DFT results

Task: estimate the hybrid DFT (HSE06) result for rhombohedral ordered K$_{0.5}$Na$_{0.5}$PaO$_{3}$ [No. 146].
Answer: calculated E$_{g}$^dir 5.05 eV, calculated band gap in the presence of spin-orbit coupling 4.37 eV and calculated SOC-corrected minimum direct gap 4.37 eV

Q: What does hybrid DFT (HSE06) give for monoclinic VN$_{2}$F$_{4}$ [No. 10]?
A: The calculated E$_{g}$^dir is 4.15 eV.

Task: estimate the hybrid DFT (HSE06) result for monoclinic Cs$_{2}$CuAsO$_{4}$ [No. 11].
Answer: calculated E$_{g}$^dir 3.73 eV and calculated band gap in the presence of spin-orbit coupling 3.72 eV

Q: What does hybrid DFT (HSE06) give for monoclinic SrAg$_{2}$ZnF$_{6}$ [No. 14]?
A: The calculated E$_{g}$^dir is 4.00 eV and the calculated band gap in the presence of spin-orbit coupling is 3.83 eV.

Task: estimate the hybrid DFT (HSE06) result for RbVO(P2O7) [P21/c].
Answer: calculated E$_{g}$^dir 3.49 eV and calculated band gap in the presence of spin-orbit coupling 3.49 eV

Task: estimate the hybrid DFT (HSE06) result for Na3Y2ScTe6 [C2/m].
Answer: calculated E$_{g}$^dir 2.39 eV, calculated band gap in the presence of spin-orbit coupling 1.36 eV and calculated SOC-corrected minimum direct gap 2.22 eV

Q: What does hybrid DFT (HSE06) give for CsK2MnH6 [I4/mmm]?
A: The calculated E$_{g}$^dir is 2.04 eV.

Q: What does r²SCAN+rVV10 give for monoclinic C$_{24}$H$_{14}$ [No. 14]?
A: The calculated E$_{g}$^dir is 0.99 eV.

Q: What does hybrid DFT (HSE06) give for monoclinic SrNi$_{4}$P$_{6}$ [No. 15]?
A: The calculated E$_{g}$^dir is 0.68 eV and the calculated band gap in the presence of spin-orbit coupling is 0.60 eV.

Task: estimate the r²SCAN+rVV10 result for trigonal Mg$_{2}$PbBi$_{2}$ [No. 164].
Answer: calculated E$_{g}$^dir 0.61 eV and calculated band gap in the presence of spin-orbit coupling 0.00 eV

Q: What does hybrid DFT (HSE06) give for FeCr(PO4)2 [P21/m]?
A: The calculated E$_{g}$^dir is 3.44 eV.

Q: What does hybrid DFT (HSE06) give for tetragonal Rb$_{2}$TaSBr$_{5}$ [No. 107]?
A: The calculated E$_{g}$^dir is 2.69 eV, the calculated band gap in the presence of spin-orbit coupling is 2.60 eV and the calculated SOC-corrected minimum direct gap is 2.60 eV.

Q: What does GW (G0W0@r²SCAN) give for monoclinic SrVO$_{2}$(PO$_{4}$) [No. 14]?
A: The calculated E$_{g}$^dir is 5.18 eV, the Z$_{VBM}$ is 0.76, the Z$_{CBM}$ is 0.73, the calculated band gap in the presence of spin-orbit coupling is 5.08 eV and the calculated SOC-corrected minimum direct gap is 5.18 eV.

Task: estimate the hybrid DFT (HSE06) result for BiIr2O6 [P-31m].
Answer: calculated E$_{g}$^dir 0.80 eV

Task: estimate the r²SCAN+U result for tetragonal ZnNiMnO$_{4}$ [No. 91].
Answer: calculated E$_{g}$^dir 2.00 eV

Task: estimate the hybrid DFT (HSE06) result for orthorhombic Na$_{11}$Zn$_{2}$O$_{8}$ [No. 25].
Answer: calculated E$_{g}$^dir 0.51 eV

Q: What does hybrid DFT (HSE06) give for orthorhombic Ba$_{3}$MoN$_{4}$ [No. 61]?
A: The calculated E$_{g}$^dir is 2.80 eV and the calculated band gap in the presence of spin-orbit coupling is 2.80 eV.

Q: What does hybrid DFT (HSE06) give for orthorhombic TmAgSe$_{2}$ [No. 19] (remark: 4f levels left out)?
A: The calculated E$_{g}$^dir is 2.05 eV.

Task: estimate the hybrid DFT (HSE06) result for orthorhombic Ag$_{8}$VS$_{6}$ [No. 31].
Answer: calculated E$_{g}$^dir 1.03 eV

Task: estimate the hybrid DFT (HSE06) result for monoclinic Ca$_{5}$CoO$_{6}$ [No. 12].
Answer: calculated E$_{g}$^dir 4.31 eV

Q: What does hybrid DFT (HSE06) give for tetragonal Tl$_{2}$CuI$_{2}$Cl$_{2}$ [No. 139]?
A: The calculated E$_{g}$^dir is 0.61 eV.

Task: estimate the hybrid DFT (HSE06) result for Sr2CrHfO6 [I4/m].
Answer: calculated E$_{g}$^dir 1.95 eV and calculated band gap in the presence of spin-orbit coupling 1.93 eV

Task: estimate the hybrid DFT (HSE06) result for trigonal LaH$_{2}$I [No. 164].
Answer: calculated E$_{g}$^dir 3.43 eV, calculated band gap in the presence of spin-orbit coupling 2.89 eV and calculated SOC-corrected minimum direct gap 3.39 eV

Task: estimate the hybrid DFT (HSE06) result for monoclinic Tc$_{2}$O$_{5}$F$_{4}$ [No. 14].
Answer: calculated E$_{g}$^dir 3.52 eV and calculated band gap in the presence of spin-orbit coupling 3.45 eV